Calculations on the (010) surface of WP2 (C2/m) (9.4 Å film) with DFT-r2SCAN yield a ⟨dNN⟩ of 2.384 Å, a distance between the top and bottom atomic planes of the slab of 8.098 Å and a minimum interatomic distance of 2.203 Å.
Calculations on Sn₂HfSiO₈ (#71) with DFT-PBEsol yield a frequency of the lowest Γ-point optical mode (negative values denote imaginary frequencies) of 62.75 cm⁻¹.